formula; method; remark; standard deviation over samples of the activation energy of the defect's diffusivity at charge +2, 100 to 400 °C [eV]
V_O defect in amorphous In-Zn oxide, In/Zn = 1/2; HISS + transition-state theory with r2SCAN prefactors; "a learned potential made the glass; not checked against measurements"; 0.25